First-principles data

Formula & Case & Functional & Remark & Result \\
\hline
unsupported 5-cation-layer (111) slab cleaved from ferroelectric o-HfO$_{2}$ (Pca21) & polar axis c, in-plane lattice relaxed, with areas as cut, with 1 × (OH⁻ added on the positive face and H⁺ added on the negative face) per 45 Å² cell & LDA on r²SCAN+rVV10 geometries & not checked against measurements; sensitive to the arrangement of H & vacuum level at the polarization's positive face minus that at its negative face 0.04 eV \\
unsupported 6-cation-layer (001) slab cleaved from ferroelectric o-Hf$_{0.5}$Zr$_{0.5}$O$_{2}$ (Pca21) & polar axis c, Hf and Zr in alternate planes, at +1.5% biaxial strain, with 1 × (OH⁻ added on the positive face and H⁺ added on the negative face) per 27 Å² cell & PBEsol on r²SCAN+rVV10 geometries & not checked against measurements; sensitive to the arrangement of H & vacuum level at the polarization's positive face minus that at its negative face 0.36 eV \\
unsupported 3-cation-layer (111) slab cleaved from ferroelectric o-ZrO$_{2}$ (Pca21) & polar axis: c, surface substitution: one O by 2 F, substitutions per face: 4, cell area: 46 Å² & HSE06 on r²SCAN+rVV10 geometries & not checked against measurements; it may have no barrier to the lower form; only metastable & vacuum level at the polarization's positive face minus that at its negative face -0.58 eV; change in ionisation energy from the bare film (from the bulk band edge, mean of both faces) 2.41 eV \\
substrate-free film of 10 cation layers cut parallel to (0001) from a wurtzite-type GaN crystal (P63mc) & 2×2 cell (35 Å²), adsorbed ion pairs at 3 per cell, F⁻ on the positive face, H⁺ on the negative face & r²SCAN on r²SCAN+rVV10 geometries & not checked against measurements; sensitive to the arrangement of H & vacuum level at the polarization's positive face minus that at its negative face 3.76 eV \\
substrate-free film of 4 cation layers cut parallel to (0001) from a wurtzite-type ZnO crystal (P63mc) & 2×2 cell (36 Å²), adsorbed ion pairs at 2 per cell, F⁻ on the positive face, H⁺ on the negative face & r²SCAN+rVV10 & not checked against measurements; sensitive to the arrangement of H & vacuum level at the polarization's positive face minus that at its negative face 1.87 eV \\
substrate-free film of 6 cation layers cut parallel to (0001) from a wurtzite-type AlN crystal (P63mc) & 2×2 cell (33 Å²), adsorbed ion pairs at 2 per cell, Cl⁻ on the positive face, H⁺ on the negative face & HSE06 on r²SCAN+rVV10 geometries & not checked against measurements; sensitive to the arrangement of H & vacuum level at the polarization's positive face minus that at its negative face -1.10 eV \\